Compound	Symmetry	Theory	Result
YV2Al20	Fd-3m	DFT (r2SCAN)	unscreened plasma energy of free electrons 2.75 eV; lowest plasmon 16.50 eV; plasmonic quality −ε1/ε2 at 633 nm 0.42; sunlight absorbed by an opaque piece 28 %; daylight through a 10 nm film 14 %; mean interband ε2 from 800 to 2500 nm 91
rhombohedral Cu3Se8	#148	DFT (r2SCAN)	energy of formation -0.04 eV/atom